| Crystal | Space group | System | Functional | Remark | Result |
|---|---|---|---|---|---|
| gas-phase ion-pair dissociation e⁻ + C₂F₅Br → CF₂BrCF₂⁺ + F⁻ + e⁻ | - | parent molecule: bromopentafluoroethane | ωB97M-V//ωB97X-D3(BJ) | not checked against measurements | thermodynamic threshold energy at 0 K 10.65 eV |
| gas-phase reaction Ru(chd)(CO)2 + C6H5OH → RuH(OC6H5)(chd)(CO)2 | - | second reactant: a molecular model of a phenolic hydroxyl; surface modeled: an oxidised carbon mask, or a resist; chd: 1,3-cyclohexadiene | ωB97M-V//ωB97X-D3(BJ) | not checked against measurements | activation enthalpy at 298 K relative to the separated reactants on the singlet surface 70.9 kJ mol⁻¹ |
| the aqueous cleavage of the Si-N bond of Si(NHSiH3)2F-NHSiH3 (a cluster model of silicon nitride) by HF | - | 3 further explicit waters, etchant at 1 mol/L, associative path | LC-ωPBE-D3(BJ)/SMD//B3LYP-D4 | this method missed its lab check | ΔG(separated reactants → reactant complex) at 25 °C 32.8 kJ mol⁻¹; free energy of activation from the separated reactants to the first transition state at 25 °C (Si–F bond formation with 2 hydrogen transfers) 52.4 kJ mol⁻¹; ΔG of the first intermediate (adduct) vs. separated reactants at 25 °C 35.8 kJ mol⁻¹; ΔG(separated reactants → adduct Int2) at 25 °C -5.1 kJ mol⁻¹; relative Gibbs energy of TS3 (Si-N scission, 25 °C, separated reactants = 0) 12.7 kJ mol⁻¹; Gibbs free energy of the product complex relative to the separated reactants at 25 °C -17.6 kJ mol⁻¹ |
| amorphous InZnO_x (In/Zn = 1/5) | - | H atom (neighbours Zn at 1.64 Å (which has 4 O), Zn at 1.78 Å (3 O); nearest O at 2.18 and 2.37 Å) with the most spin in its sphere at interstitial H (charge 0; as H on metal; nearest metals Zn at 1.6 Å, Zn at 1.8 Å, In at 2.7 Å, Zn at 2.9 Å and Zn at 2.9 Å) | HSE06 on r2SCAN geometries | a learned potential made the glass; the structure isn't a minimum in HSE06; this form is never the stable one in HSE06 | ¹H a_iso 781 MHz; smallest-magnitude principal value of the ¹H hyperfine tensor 779 MHz; intermediate-magnitude principal value of the ¹H hyperfine tensor 782 MHz; ¹H hyperfine coupling tensor principal component (largest in magnitude) 783 MHz |
| MoN | Pnma, no. 62 | substitutional cobalt impurity at the molybdenum site (Co_{Mo}), chemical potentials bounded by the elemental phases or spontaneous vacancy formation, competing compounds not considered | PBEsol on r2SCAN geometries | not checked against measurements; the perfect host can distort, which makes this less sure | solution energy of Co under Mo-rich conditions, relative to bulk Co 1.63 eV; solution energy of Co under N-rich conditions, relative to bulk Co 0.56 eV |
| zinc blende AlN with B on 2.08% of the cation sites | - | stress-free, one quasi-random Al47BN48 cell | PBEsol | not checked against measurements | lattice parameter a 4.361 Å |
| the gas-phase reaction BH2(iBu) → BH3 + Me2C=CH2 | - | - | ωB97M-V//PBE0-D3(BJ) | not checked against measurements | reaction enthalpy at 298 K 123.1 kJ mol⁻¹; ΔG (298 K, 1 bar) 83 kJ mol⁻¹; ΔG (500 K, 1 bar) 55 kJ mol⁻¹; ΔG (700 K, 1 bar) 27 kJ mol⁻¹ |
| an O vacancy near the interface of amorphous Al2O3 on amorphous InGaZn4O7 | - | 0.7 Å into the amorphous Al2O3 from interface 1, total charge +2, reaction: H in the O vacancy + H on a nearby anion → the vacancy + H2 | HSE06 + transition-state theory with a kT/h prefactor | one path at one site in one model; the H2 is bound to the site; not checked against measurements | common logarithm of the zero-point-corrected back-reaction rate in s⁻¹ at 125 °C 4.7; common logarithm of the zero-point-corrected back-reaction rate in s⁻¹ at 400 °C 8.3 |
| gas-phase dissociative electron attachment e⁻ + BCl3(NCMe) → BCl2(NCMe) + Cl⁻ | - | NCMe: acetonitrile | B2GP-PLYP-D3(BJ)//ωB97X-D3(BJ) | not checked against measurements | thermodynamic threshold energy at 0 K 0.14 eV |
| In-Ga-Zn oxide (amorphous, 3:1:1 metal atomic ratio) | - | In atom (bonded to 6 O at 2.12 to 2.35 Å), quenched sample no. 1, free of defects | r2SCAN with semicore states | such values missed their lab check, which had only other elements; a learned potential made the glass | ¹¹⁵In C_Q -130 MHz |
| rutile TiO₂ with 1 Ti replaced by Be and 2 O by F in a supercell of 8 formula units | - | stress-free monoclinic cell (Cm), most stable ordering examined, axes of the rutile prototype with a ≤ b, constant-strain values for one domain at 0 K | LDA | the same calculation in r2SCAN+rVV10 missed its lab check; the cell is polar, so this may be a frozen ferroelectric's response; undoped rutile TiO2 comes out much too soft | average total (electronic + ionic) dielectric constant 77.3; static relative permittivity along the a axis 79.9; total (electronic + ionic) dielectric constant along b 67.8; c-axis static dielectric constant 84.3 |
| amorphous Ga-Zn oxide (Ga:Zn = 5:1) | - | Ga atom (neighbours O at 1.82, 1.84, 1.87 and 1.88 Å; nearest metal Ga at 3.08 Å; 4.63 Å from the defect) at an O vacancy (charge +1; the missing O was bonded to 3 Ga; nearest metals Ga at 1.8 Å, Ga at 2.1 Å, Ga at 2.6 Å, Ga at 3.1 Å and Ga at 3.1 Å) | HSE06 on r2SCAN geometries | not checked against measurements; a learned potential made the glass; this method's Ga and In couplings were 30 to 70% too small in two measured radicals; the isotropic part lacks core polarization; this form is never the stable one in HSE06 | isotropic average Tr(A)/3 of the ⁶⁹Ga hyperfine tensor 78.5 MHz; principal ⁶⁹Ga hyperfine coupling constant of smallest magnitude 76.0 MHz; principal ⁶⁹Ga hyperfine coupling constant of intermediate magnitude 76.1 MHz; ⁶⁹Ga hyperfine coupling Azz (largest-magnitude principal value) 83.4 MHz |
| InGaZnO₄ | P2/m, no. 10 | interstitial nitrogen atom (Nᵢ), cation-ordered cell, M = 0 μB at charge +5, M = 1 μB at charge +4 | r²SCAN | one charge is never the lowest (negative U); an unsure charge correction; one charge would lose its carrier to a band | ΔQ (+5/+4) 5.00 amu^½ Å; largest shift in atomic position between the relaxed +5 and +4 charge states 0.43 Å |
| zincite (ZnO) | - | tin–hydrogen complex (Sn_{Zn}–Hᵢ), charge +1, Cs symmetry, local vibrational mode: the 3rd highest of 4, a bend or wag of H across its bond to O | HSE06 at r2SCAN's lattice | - | harmonic vibrational wavenumber 845 cm⁻¹ |
| clean Si-Co-Si trilayer-terminated CoSi₂(111) | - | Si atom (in H7NSi3; bonded to 2 H and N, and to Co of the surface; one of 2 alike) of reacted trisilylamine (split into H7NSi3 (on Co and Si), H (on Co) and H (on Co and Si)), adsorbed at an areal density of 0.91/nm² | PBEsol ΔSCF on r2SCAN+rVV10 geometries | its lab check passed, but had no case like this; other products may be lower | Fermi-referenced Si 2p3/2 XPS binding energy calibrated to a single measured peak 100.39 eV; Si 2p3/2 core-level shift with respect to the substrate line 0.81 eV |
| gaseous Rh(acac)(CO) | - | name: (acetylacetonato)(carbonyl)rhodium | binary-encounter-Bethe (BEB) theory on Hartree-Fock orbitals with an ωB97M-V threshold | not checked against measurements; Hartree-Fock's electronic state may differ from DFT's | ionization rate constant Kiz for Maxwellian electrons at Te = 2 eV 7.7e-16 m³/s; ionization rate constant Kiz for Maxwellian electrons at Te = 3 eV 4.9e-15 m³/s; ionization rate constant Kiz for Maxwellian electrons at Te = 5 eV 2.8e-14 m³/s; ionization rate constant Kiz for Maxwellian electrons at Te = 10 eV 1.4e-13 m³/s |